With HSE06 on r2SCAN geometries, we obtain for an O atom (neighbours Ga at 1.84 Å (which has 3 O), Ga at 1.88 Å (4 O), Zn at 2.01 Å (3 O); 2.56 Å from the defect) at an O vacancy holding one H (charge 0; as H on metal; the missing O was bonded to 2 Ga and 2 Zn; nearest metals Zn at 1.8 Å, Ga at 2.1 Å, Zn at 2.6 Å, Ga at 2.8 Å and Zn at 3.1 Å) in amorphous gallium-zinc oxide (1:1 Ga:Zn) (remark: not checked against measurements; a learned potential made the glass; it may ionize in a larger cell; this form is never the stable one in HSE06) a ¹⁷O isotropic hyperfine coupling constant of -80.2 MHz, a ¹⁷O hyperfine tensor eigenvalue closest to zero of -70.6 MHz, a ¹⁷O hyperfine tensor eigenvalue of second-largest magnitude of -71.5 MHz and a principal value of A(¹⁷O) with the largest magnitude of -98.6 MHz.
Calculations on the Ga_Hf–v_O center in ordered Hf₀.₅Zr₀.₅O₂ (space group Pc, #7) (O site, CN = 2 Hf + 1 Zr, ⟨d⟩ = 2.11 Å, M = 1 μB (q = +2) and 0 μB (q = +1)) with HISS + one-dimensional multiphonon theory with HSE06 coupling (remark: the host also self-traps holes; such values missed their lab check badly, and real capture can be far faster) yield a direct nonradiative multiphonon hole capture cross section at room temperature, initial charge state +1 of 8.3e-17 cm².
Calculations on Mg at the Σ3 (111)[1-10] symmetric tilt grain boundary (coherent twin) in fcc Rh (substituting for Rh, 5.33 solute atoms per nm²) with LAK + Landauer transport (remark: the same calculation in r2SCAN missed its lab check on pure metals' clean boundaries; may not be converged) yield a ΔγGB (specific resistance change from the clean GB) of 0.359 fΩ m², a RA of 0.427 fΩ m², a mean reflection coefficient for electrons of 48.8 % and a G/A (Landauer) of 1.143 ×10¹⁵ S/m².
Calculations on the Cl_O–N_O center in m-zirconium dioxide (charge -1, spin 1/2, on the O site with 4 Zr at a mean 2.21 Å and the O site with 3 Zr at a mean 2.09 Å, about C1 symmetry, nucleus: Zr with 7 O at 2.06 to 2.30 Å, 5.56 Å from the atom with the most spin) with r2SCAN on HSE06 geometries (remark: not checked against measurements) yield a ⁹¹Zr quadrupole coupling constant CQ of -25.2 MHz.
With r2SCAN on r2SCAN+rVV10 geometries, we obtain for the reaction Sr-O + HCl → Sr-Cl + H-O of one molecule with one Sr-O bond in a-SrTiO₃ (at a 2.44 Å bond chosen for low product energy, attacked Sr: 7 O, leaving O: 1 Ti + 3 Sr at 100°, 105° and 111° to the bond) (remark: the same calculation in r2SCAN+rVV10 missed its lab check on reaction energies; a learned potential made the glass; other bonds change too; the search is unsure in glasses with a metal; the molecule splits at another bond first; the attacked bond doesn't fully break) a product-state energy with the free molecule plus empty glass as the zero of energy (negative = more stable) of -1.73 eV.
Calculations on an ordered monolayer of the phosphonic acid C2H7O3P (R-PO(OH)2 → RPO3H* + ½ H2, R = ethyl) on clean Ni(111) single-crystal surface (surface density 3.85 molecules per nm², 1 in each cell) with BEEF-vdW on rev-vdW-DF2 geometries (remark: not checked against measurements; uncertain by about 0.2 μB) yield a change in the ferromagnetic slab's spin magnetic moment on monolayer formation of 0.2 μB per molecule.
Calculations on the reaction Ni(tmeda)Cl* + Al(C2H5)3Cl* → Ni(tmeda)(C2H5)Cl* + Al(C2H5)2Cl* on Al-terminated Ni2Al3(10-11) (tmeda: tetramethylethylenediamine) with harmonic transition-state theory on RPBE//rev-vdW-DF2 (remark: the path may rise further; only an estimate, as no saddle converged) yield a log10(kf/s⁻¹) at 200 °C, per site at unit coverages of -5.7, a log10(kf/s⁻¹) at 300 °C, per site at unit coverages of -2.7 and a log10(kf/s⁻¹) at 400 °C, per site at unit coverages of -0.6.
With r²SCAN, we obtain for a Si vacancy near the interface of Al2O3 on Si(001) (1.8 Å into the Si from interface 2, the lower (001) face of Si against Al2O3, at a site bonded to 4 Si, Fermi level at the VBM of Si, against Si) (remark: one site in one model; the defect moves or rebonds away from this site; includes a wider rearrangement of the stack; not checked against measurements) a defect formation energy in charge state 0 of 1.75 eV.
Calculations on an ordered monolayer of the phosphonic acid C6H7O3P (R-PO(OH)2 → RPO3H* + ½ H2, R = phenyl) on bare W(110) (4.04 molecules per nm², 2 per cell) with rev-vdW-DF2 (remark: not checked against measurements; a ring has leant over, and binds through its carbons; a proton has passed between the heads, so the equation gives their average form) yield a reaction energy per molecule relative to the uncoated surface and gas-phase molecules (negative = favorable) of -3.22 eV and a ΔE_rxn per unit area (vs uncoated surface + gas, negative if exothermic) of -13.0 eV/nm².
With PBE0-D3(BJ)//ωB97X-D3(BJ), we obtain for the reactant complex (RC) for the ligand-exchange reaction AlH(C₂H₅)₂ + BH₃ → AlH₂(C₂H₅) + BH₂CH₂CH₃ in the gas phase (calculated as a singlet) (remark: not checked against measurements) an enthalpy minus the summed enthalpies of the isolated reactants, all at 298 K of -191.0 kJ/mol.
Calculations on a Hf atom (bonded to 12 C) of intact adsorbed HfCp2Me2 on OH-terminated m-HfO₂(1̄11) (terminal OH: 2.3 nm⁻², bridging OH: 2.3 nm⁻²) (coverage = 0.76/nm2) with PBEsol ΔSCF on r2SCAN+rVV10 geometries (remark: not checked against measurements; less sure for a transition metal in a compound) yield a core-level Hf 4f7/2 binding-energy shift (relative to Hf bonded to 12 C in gaseous HfCp2Me2) of -0.02 eV.
Calculations on the reaction Cd(CO)* + CO(g) → Cd(CO)2* at a top Cd atom (originally bonded to 7 F) on CdF₂ (111) (1.50 nm² surface cell) with RPBE//r2SCAN+rVV10 (remark: not checked against measurements; a state may be metastable) yield a reaction energy for uptake of the ligand of 2.00 eV.
With r2SCAN + transition-state theory with a kT/h prefactor, we obtain for a Si dangling bond with three Si back-bonds in the near-interface region of Si(001) covered by HfSiO₄ (0.6 Å into the Si from interface 1, the upper (001) face of Si against HfSiO4, total charge +1, reaction: Si-H + H on an anion → bare Si + H2) (remark: one path at one site in one model; the H2 is bound to the site; the reactants have a lower arrangement; the same calculation in HSE06 missed its lab check) a log₁₀ of the forward reaction rate (s⁻¹) including zero-point energy at 125 °C of 7.7 and a log₁₀ of the forward reaction rate (s⁻¹) including zero-point energy at 400 °C of 10.0.
With r2SCAN+rVV10//rev-vdW-DF2, we obtain for the reaction SiH2I2* → SiH2I* + I* on Si-terminated PtSi(011) (axes b < a < c) precovered with 6.3 I per nm² (surface cell area 1.58 nm²) (remark: the same calculation in rev-vdW-DF2 missed its lab check on clean surfaces' barriers; the barrier may be too high, as the path starts above the reactants' lowest state; the layer rearranges into a higher form than its reference, and a lower one may exist) an ETS − E(gas-phase reactant) of 1.29 eV.
Calculations on a single Ag-for-Mo substitution 1.7 Å deep in the Si-terminated (101̄1) slab of hexagonal MoSi₂ (Ag does not stay on-site when relaxed) with rev-vdW-DF2 (remark: this method missed its lab check on pure metals) yield a substitutional formation energy E_form (Ag supplied by solid silver, Mo removed to solid molybdenum) of 2.03 eV and a segregation energy relative to the equivalent site 4.6 Å below the surface (negative if this site is favored) of -1.31 eV.
Calculations on O bound to the N vacancy in Nb₄N₃ (space group I4/mmm, #139) (lowest-energy N site, O coordinated by 6 Nb, vacancy formation energy included, O referenced to O₂ gas and N to the pure element) with PBEsol on rescaled r2SCAN geometries (remark: not checked against measurements) yield a solution energy without ZPE correction of -1.25 eV and a solution energy including r2SCAN zero-point energy of -1.22 eV.
With r2SCAN+rVV10, we obtain for the etch step CCl4(g) → CCl3 (on 1 Ru) + Cl (on 1 Ru), where the CCl3 is held only through its Cl, with no bond from its C to the surface (CCl4 breaking its C-Cl bond) on RuO₂(110) at zero adsorbate coverage (1.18 nm² surface cell) (remark: not checked against measurements; a far lower form of the product probably exists; r2SCAN+rVV10's magnetism here may be an artefact) a ΔE from the separated reactants to the product of -0.94 eV.
With PBEsol, we obtain for cubic zinc-blende ZnO with 16.7% of the cations substituted by Na and 16.7% by B (zero external stress, random alloy modelled by one Zn₃₂Na₈B₈O₄₈ SQS) (remark: not checked against measurements) an E − Ewz of 7.2 meV per formula unit.
Calculations on an isolated GaN(100) slab of 8 cation planes built from the B1 (Fm-3m) phase (2×2 slab, coverage of 2 H₂O per 36 Å² on each face) with r2SCAN+rVV10 (remark: this method missed its lab check; it may have no barrier to the lower form; only metastable) yield a surface energy σ (mean of both faces, relative to the crystal and free H2O at 0 K) of -1.2 J/m² and an E_ads per H₂O on the clean slab (negative if exothermic) of -2.863 eV.
Calculations on the adsorbed product of the step O-H* + InEt3 → O-InEt2* + C2H6 on hydroxylated w-ZnO(0001) with a bridging OH coverage of 5.6 nm⁻² (coverage = 0.92/nm2) with r2SCAN on r2SCAN+rVV10 geometries (remark: the slab has an unscreened polarization field; the product may have lower forms) yield a vacuum-level shift upon adsorption (vs. the adsorbate-free surface) of 0.88 eV.
With HSE06, we obtain for the Mg_B–v_N center in c-boron nitride (charge +1, spin 1/2, about C3v symmetry, nucleus: B with 4 N at 1.55 to 1.57 Å, 2.58 Å from the atom with the most spin, mean of 3 alike) a Voronoi atomic spin population ρ of 0.003 electrons, a l = 0 projected spin population in the atom's PAW sphere of 0.001 electrons and a p-orbital spin population in the atom's PAW sphere of 0.002 electrons.
With transition-state theory with Eckart tunneling on PW6B95-D3(BJ)//ωB97X-D3(BJ), we obtain for the gas-phase reaction Ru(C2H5)Cp(CO)2 + Si(OH)(OSiH3)3 → Ru(C2H5)(OH)(CO)2 + Si(OSiH3)3(cyclo[CHCHCHCHCH]) (second reactant: a molecular model of a lone silanol; surface modeled: silica) (remark: not checked against measurements; another of the model's groups binds in the highest saddle, which may lie too low) a log10 rate constant (cm3 molecule-1 s-1, 100 °C, high-P limit) of -46.8, a log10 rate constant (cm3 molecule-1 s-1, 200 °C, high-P limit) of -39.1, a log10 rate constant (cm3 molecule-1 s-1, 300 °C, high-P limit) of -35.2 and a log10 rate constant (cm3 molecule-1 s-1, 400 °C, high-P limit) of -32.6.
Calculations on an Ir_Nb center in niobium trialuminide (NbAl₃) (space group I4/mmm, #139) (chemical potentials bounded by the elemental phases or spontaneous vacancy formation, competing compounds not considered) with RPBE on r2SCAN geometries (remark: not checked against measurements) yield a solution energy of Ir under Nb-rich conditions, relative to bulk Ir of 0.45 eV and a solution energy of Ir under Al-rich conditions, relative to bulk Ir of -1.22 eV.
Calculations on non-polar orthorhombic (Pbcn) ZrO2 with Sc on 12.5% of the cation sites and W on 6.25% of the cation sites (stress-free, one quasi-random Zr26Sc4W2O64 cell) with r2SCAN+rVV10 yield an effective coordination number of oxygen of 2.8 and a mean bond length around O of 2.067 Å.
With r²SCAN, we obtain for B bound to the V vacancy in vanadium carbide (VC) (space group Fm3̄m, #225) (B coordinated to 4 C, host C in off-lattice positions) (remark: run without spin, though r2SCAN would give the crystal moments) a B LVM energy (lowest of 3 modes, fixed host) of 63 meV, a ħω_2 of B in the frozen host (ω1 ≤ ω2 ≤ ω3) of 77 meV and a highest vibrational mode energy ħω of B (host atoms fixed) of 92 meV.
With rev-vdW-DF2//r2SCAN+rVV10, we obtain for the etch step (*Ge)2SiCl2 + Cl2(g) → (*Ge)SiCl3 + *GeCl (Cl2 breaking the Si-Ge back bond; once the site has reacted with 1 Cl2) on dimerized Si₀.₅Ge₀.₅(100)-(2×1) with all dimer atoms singly capped by chlorine (Si center, neighbors before reaction Cl (2.03 Å), Cl (2.09 Å), Ge (2.37 Å) and Ge (2.43 Å), scission of the 2.43 Å bond, 1.22 nm² cell) (remark: r2SCAN+rVV10 missed its lab check on barriers; a lower path may exist; includes the strain of a crowded layer; one random arrangement of the alloy) an Ea (from the adsorbed state) of 0.42 eV, a transition-state energy relative to the separated reactants of 0.19 eV, a reverse activation energy of 2.28 eV and an effective barrier (largest energy rise from an earlier to a later state along the pathway) of 0.42 eV.
Calculations on a shorted FeCAP made of (001)-oriented Pca21 Hf₀.₅Zr₀.₅O₂ and (0001)-oriented, nitrogen-terminated MoN electrodes (thickness = 8 cation planes, ordered alloy configuration, misfit strain applied to the NiAs-type MoN electrodes, abrupt interfaces and a single domain assumed, polarization w.r.t. nonpolar cubic fluorite) with RPBE on r2SCAN+rVV10 geometries (remark: the same calculation in r2SCAN+rVV10 missed its lab check; the electrode is strained by up to 8.1%; an electrode reconstructed; includes any change in the interface's bonding) yield a ΔφBn on switching P from pointing toward the electrode to pointing away from it of -0.69 eV.
With ωB97X-D3(BJ), we obtain for gaseous Hf(OOH)I3 a dipole moment of 2.14 D.
Calculations on the Si₃H₈ adsorbate on the CoSi(100) slab with mixed Co–Si termination and a pre-existing adlayer of 4.3 PF₃ units per nm² (surface cell area 1.17 nm²) with optB88-vdW//rev-vdW-DF2 (remark: the same calculation in rev-vdW-DF2 missed its lab check on clean surfaces; an adsorbate has partly split; an adsorbed state may be short-lived; it may split as it lands) yield a change in adsorption energy relative to the clean surface (positive = weaker binding) of 1.90 eV.
With DD-PBE0 on HSE06 geometries, we obtain for the F_O–Sc_Mg center in B1 magnesium oxide (charge 0, spin 1, about Cs symmetry, nucleus: F with 3 Mg at 1.95 to 1.98 Å and 1 Sc at 2.34 Å, part of the defect, 2.34 Å from the atom with the most spin) (remark: the ground state is unsure) a Fermi contact hyperfine constant for ¹⁹F of 712 MHz, an anisotropic ¹⁹F hyperfine constant b (A∥ = a + 2b) of 33.5 MHz and a Voronoi atomic spin population ρ of 0.170 electrons.
With DD-PBE0 on HSE06 geometries, we obtain for Cl on O's site next to Zr on Al's site in alpha-Al2O3 (space group R-3c) (charge 0, spin 1, about C1 symmetry, nucleus: Al with 5 O at 1.77 to 2.04 Å and 1 Cl at 2.11 Å, 4.0 Å from the atom with the most spin) (remark: the ground state is unsure) a ²⁷Al quadrupolar coupling constant of -6.78 MHz and a Voronoi atomic spin population ρ of 0.019 electrons.
With RPBE//rev-vdW-DF2, we obtain for the reaction Ni(CH3C(O)CHC(CH2)O)(acac)* → Ni(acac)* + CH3C(O)CHC(CH2)O* on Si-terminated NiSi2(111) (acac: acetylacetonate) (remark: the barrier may be far too high, as the path may not begin at the reactant's lowest pose) a barrier height from the adsorbed reactant to the transition state of 0.02 eV.